Computed values

BiInRb2Br5Cl in P1; PBEsol; computed band-gap energy: 1.24 eV
HfNbV4 in F-43m; HSE12s; density of electronic states g(E) within roughly 0.2 eV on either side of the Fermi level: 1.586 states/eV per atom
Sn3MgSr in I-4m2; HSE06; computed band-gap energy: 0.00 eV
MgGa4O7 in C2/c; r2SCAN; static k value: 13.5
Ga4SiGeSe2 in I-4; PBEsol+D3(BJ); mean atomic volume: 22.9 Å^3/atom
Co2YGe2 in I4/mmm, +1.5% isotropic strain within the (001) plane; PBEsol; density of electronic states g(E) within roughly 0.2 eV on either side of the Fermi level: 0.785 states/eV per atom; E_strained − E_unstrained: 4.317 meV atom⁻¹; mean biaxial stress (tension positive): 2.885 GPa
Nb2AgC in P63/mmc; PET-OMat-S (machine-learned potential); E_f: -0.25 eV/atom
TiIrAgAl6 in P4mm; WC; computed band-gap energy: 0.00 eV